Simulation summary

formula, space group, case, functional, result
Ag3Bi3SnSe8 (silver bismuth tin selenide), "R-3m, #166", -, r2SCAN+rVV10, onset of interband transitions 0.86 eV; solar absorptance αs (opaque) 51 %; visible light transmittance of a 10 nm film 14 %; width of the energy range where the principal components of Re ε differ in sign 0.00 eV; mean interband ε″ (800–2500 nm) 3.6
HoPt intermetallic, "Pnma, #62", -, r2SCAN, mean net atomic charge of Ho from Bader analysis 1.64 e; mean net atomic charge of Pt from Bader analysis -1.64 e
La6Sb3P2Te, C2/m, -, r2SCAN+rVV10, EFG tensor eigenvalue Vzz for P -0.45 ×10²¹ V/m²; asymmetry parameter of the electric field gradient at P 0.41; EFG tensor eigenvalue Vzz for Te -2.45 ×10²¹ V/m²; asymmetry parameter of the electric field gradient at Te 0.49
TiCuSn intermetallic, "I4/mmm, #139", 119Sn Mössbauer spectroscopy, r2SCAN, tin isomer shift referenced to SnO2 or CaSnO3 1.72 mm/s; Sn quadrupole splitting -0.58 mm/s; EFG tensor eigenvalue Vzz for Sn 7.00 ×10²¹ V/m²; asymmetry parameter of the electric field gradient at Sn 0.00
Sc4FeGa12 intermetallic, "Im-3m, #229", -, r2SCAN, ε2 at 3 eV excluding the intraband (Drude) term 17; ε2 at 5 eV excluding the intraband (Drude) term 11
K2Sc2SnS6 (potassium scandium tin sulfide), "C2/m, #12", -, r2SCAN+rVV10, K 3p PDOS per atom integrated over occupied states 6.0; centre of gravity of the occupied K 3p states with respect to the top of the valence band -13.00 eV; Sc 3d PDOS per atom integrated over occupied states 1.5; Sn 5s PDOS per atom integrated over occupied states 1.1; centre of gravity of the occupied Sn 5s states with respect to the top of the valence band -7.60 eV; Sn 5p PDOS per atom integrated over occupied states 2.0
Y2AlCrO6 (yttrium aluminum chromium oxide), "P2_1/c, #14", -, r2SCAN+U, elastic stiffness constant C44 143 GPa; elastic stiffness constant C55 117 GPa; elastic stiffness constant C66 112 GPa; elastic stiffness constant C15 -5.7 GPa; elastic stiffness constant C25 -10.6 GPa; elastic stiffness constant C35 16.7 GPa
Hf2MoGa intermetallic, "P4/mmm, #123", -, r2SCAN, plasma frequency 4.57 eV; root mean square (RMS) electron velocity on the Fermi surface 5.71 ×10⁵ m/s; ρ0 × λ 13.8 ×10⁻¹⁶ Ω m²; plasma frequency along the direction where it is lowest 4.18 eV; maximum plasma frequency 5.27 eV; product of resistivity and electron mean free path along the most favourable axis 10.7 ×10⁻¹⁶ Ω m²
TlAlF4 (thallium aluminum fluoride), "I4/mcm, #140", -, r2SCAN shifted to the HSE06 gap, long-wavelength refractive index 1.68; electronic dielectric constant 2.83; n(589 nm) 1.71; optical anisotropy Δn in the long-wavelength limit 0.063; Δn(589 nm) 0.073; Abbe value 35
La5RuIr2 intermetallic, "Cm, #8", -, r2SCAN, CIELAB lightness 77; a* value 1; CIE b* 3; C* value in CIELAB color space 3
C8H9F2N3O4, "P2_1, #4", -, r2SCAN+rVV10, hole effective mass along b 2.6 m_0; m* of holes at 3° from the a-axis 6.5 m_0
LaNiCuAs2 (lanthanum nickel copper arsenide), "I-4m2, #119", -, r2SCAN, mean net atomic charge of La from Bader analysis 1.56 e; mean net atomic charge of Ni from Bader analysis -0.03 e; mean net atomic charge of Cu from Bader analysis 0.13 e; mean net atomic charge of As from Bader analysis -0.83 e
NbNiRuZn, I-4m2, -, r2SCAN, theoretical band-gap energy 0.00 eV
NiPtBi, P-3m1, -, r2SCAN+rVV10, Ni atomic magnetic moment μ(Ni) 0.42 μB
ThRh2Ge2 (thorium rhodium germanide), "I4/mmm, #139", -, r2SCAN, resistivity–mean free path product along the worst axis 17.9 ×10⁻¹⁶ Ω m²
La4CoNi intermetallic, "P2_1/m, #11", -, r2SCAN, modulus of the nickel nuclear quadrupole coupling e²Qq/h 41.2 MHz; highest pure quadrupole resonance frequency of nickel 22.8 MHz
MoP4, C2/c, -, r2SCAN, real part of the relative permittivity at 633 nm 17; ε2 at 633 nm 15
La3MnCo8 intermetallic, "R3m, #160", -, r2SCAN, calculated density 8.22 g/cm³
sigma-phase Ta2Al, -, -, r2SCAN, mean net atomic charge of Ta from Bader analysis 0.03 e; mean net atomic charge of Al from Bader analysis -0.06 e
Cs2RbUS4 (cesium rubidium uranium sulfide), "P2/m, #10", -, r2SCAN+rVV10, formation energy per atom -1.57 eV/atom
CaIr2Ga5 intermetallic, "Immm, #71", -, r2SCAN, PDOS(EF) of calcium 3d orbitals per eV per atom of Ca 0.19; PDOS(EF) of iridium 5d orbitals per eV per atom of Ir 0.45; PDOS(EF) of gallium 4s orbitals per eV per atom of Ga 0.037; PDOS(EF) of gallium 4p orbitals per eV per atom of Ga 0.27
Ca3Pd2P3 (calcium palladium phosphide), "Cmcm, #63", -, r2SCAN, elastic stiffness constant C44 43.7 GPa; elastic stiffness constant C55 48.6 GPa; elastic stiffness constant C66 34.8 GPa
Ni2TiGa intermetallic, "P6_3/mmc, #194", -, r2SCAN, Ga 4p PDOS per atom integrated over occupied states 2.7; Ga 4p-band center vs. EF (occupied states) -3.30 eV
Rb6Sn3Cl14 (rubidium tin chloride), "P3, #143", -, r2SCAN+rVV10, centre of gravity of the occupied Cl 3p states with respect to the top of the valence band -2.42 eV
C4H7N3O, "P2_1/c, #14", -, r2SCAN+rVV10, C 2p PDOS per atom integrated over occupied states 2.7; centre of gravity of the occupied C 2p states with respect to the top of the valence band -4.99 eV; H 1s PDOS per atom integrated over occupied states 0.7; centre of gravity of the occupied H 1s states with respect to the top of the valence band -5.53 eV; O 2p PDOS per atom integrated over occupied states 4.8; centre of gravity of the occupied O 2p states with respect to the top of the valence band -2.83 eV
Mn3CrS6 (manganese chromium sulfide), "R-3, #148", -, r2SCAN, magnetic polarization J 0.96 T; Fermi-level spin polarization 100 %
InNpO4 (indium neptunium oxide), "Cmmm, #65", -, r2SCAN, splitting between the top valence band and the next same-spin band 0.56 eV
Ba2CuIrO6 (barium copper iridium oxide), "I4/mmm, #139", -, r2SCAN+U, E_above_hull 10 meV per atom; calculated density 7.82 g/cm³; formation energy per atom including spin-orbit coupling -1.889 eV/atom
Zr4Rh3Ge (zirconium rhodium germanide), "Pm, #6", -, r2SCAN, ε2 at 3 eV excluding the intraband (Drude) term 17; ε2 at 5 eV excluding the intraband (Drude) term 11
antiperovskite Mn3NiN, -, -, r2SCAN, net magnetization 0.00 μB/atom
ordered CaHf0.5Zr0.5P2, "P2/m, #10", -, r2SCAN, average atomic basin volume of calcium from Bader analysis 13.2 Å3; average atomic basin volume of hafnium from Bader analysis 13.5 Å3; average atomic basin volume of zirconium from Bader analysis 13.6 Å3; average atomic basin volume of phosphorus from Bader analysis 28.9 Å3
Hg2AsP2Cl, "C2/c, #15", -, r2SCAN, EFG tensor eigenvalue Vzz for Cl -3.31 ×10²¹ V/m²; asymmetry parameter of the electric field gradient at Cl 0.29; modulus of the chlorine nuclear quadrupole coupling e²Qq/h 6.54 MHz; highest pure quadrupole resonance frequency of chlorine 3.32 MHz